Simulation summary

Within DFT-PBEsol, MgTaCu2 (P4/mmm) is found to have a bulk modulus B of 120 GPa. Within GFN1-xTB (tight binding), monoclinic ordered Sn0.25Si0.375Ge0.375 (No. 6) is found to have a bulk modulus B of 74 GPa. Within SevenNet-0 (machine-learned potential), cubic YPt2In (No. 225) is found to have a bulk modulus B of 119 GPa. Within PET-OMat-S (machine-learned potential), tetragonal MgRuNi2C (No. 123) is found to have a bulk modulus B of 185 GPa. orthorhombic Zr2TiSi6 (No. 21) was studied in DFT-PBEsol, where its bulk modulus B equals 144 GPa. cubic IrGe2 (No. 225) was studied in MACE-MPA-0 (machine-learned potential), where its bulk modulus B equals 150 GPa. Within DFT-PBEsol, trigonal Al2B4As3Sb3 (No. 156) is found to have a bulk modulus B of 93 GPa. Within HSE06+D3(BJ), monoclinic AgGaP2Se4S2 (No. 5) is found to have a bulk modulus B of 36 GPa.